Task: estimate the DFT (LDA) result for YCu4Zn2 [I4/mmm, #139].
Answer: N(E) within ~0.4 eV of EF 0.404 states/eV per atom

Q: What does r2SCAN+rVV10 give for W2NiPt [Pmmm, #47]?
A: The N(E) within ~0.2 eV of EF is 0.707 states/eV per atom and the mean Fermi speed is 3.866 10⁵ m/s.

Task: estimate the DFT-PBEsol result for SbGa3Se4S2 [Cm].
Answer: electron effective mass 0.63 mₑ

Q: What does DFT-HSE06 give for Nb2AlC [R-3m] (+1.5% biaxial strain in the (0001) plane)?
A: The calculated bandgap energy is 0.00 eV.
Measurements on unstrained Nb2AlC (MAX phase) find a band gap of 0 eV (metallic, no gap).

Task: estimate the HISS result for MgCoGe [P4/nmm] (remark: without LO-TO splitting).
Answer: ω_max(Γ) 319 cm⁻¹

Q: What does DFT-r2SCAN give for Pd4Se [P-421c] (+2.4% uniaxial strain along [001])?
A: The min. optical phonon freq. at Γ (imag. as negative) is 65.96 cm⁻¹.

Task: estimate the DFT (LDA) result for Cs2GeClBr5 [I4mm, #107].
Answer: cell volume per atom 30.1 Å³/atom

Task: estimate the DFT-HSE06 result for ordered Cd0.4Hg0.6S [R3m, #160].
Answer: calculated bandgap energy 0.94 eV

Q: What does DFT-r2SCAN give for MgCd3Sn2O8 [R-3m, #166]?
A: The enthalpy of formation is -1.66 eV/atom.

Task: estimate the DFT-PBEsol result for Y2Co2RhPb [C2/m, #12].
Answer: enthalpy of formation -0.25 eV/atom

Task: estimate the DFT-PBEsol result for Zr3Sc3Ru2Pt4 [I4/mmm, #139].
Answer: N(E) within ~0.4 eV of EF 0.637 states/eV per atom

Task: estimate the DFT (LDA) result for K2Mg2SbP [P4mm, #99] (1 + 1 superlattice) (remark: doubtful: it includes the strain energy of another functional's geometry).
Answer: enthalpy of formation -0.64 eV/atom

Task: estimate the WC result for NbMoSi4 [C2/m, #12].
Answer: calculated bandgap energy 0.00 eV

Q: What does DFT-HSE06 give for Y2ZnIn [P4/mmm, #123] (+2.4% uniaxial strain along [001], other dimensions held)?
A: The min. optical phonon freq. at Γ (imag. as negative) is 98.37 cm⁻¹.

Q: What does PET-MAD-S 1.6 (machine-learned potential) give for FrGaTe2 [P63/mmc, #194]?
A: The bulk modulus B0 is 32 GPa.

Q: What does DFT-r2SCAN give for Y3Au3Ag3Al2Ga [Imm2, #44]?
A: The cell volume per atom is 19.6 Å³/atom.